DFT results

At the r2SCAN+rVV10 level, a single Ta atom adsorbed on Au(111) at a biaxial strain of −3% (remark: the adatom is only metastable, as it can enter the surface; the adatom is metastable, as it's lower once it enters or rearranges the surface; functionals disagree on its spin) shows an energy change for site exchange with a surface atom of -3.158 eV.